compound  symmetry  theory  remark  mixing energy relative to SbPS and BiPS in the P1 structure [meV atom⁻¹]
BiSbP2S2  P1  r²SCAN+rVV10  doubtful: the cell and its end members may not have kept one structure  -0.222